When O$_3$SnZn (C2/m, no. 12) (+2.4% uniaxial strain parallel to [010]) is calculated with rigid-ion Morse (force field), the average volume per atom is 12 Å3/atom.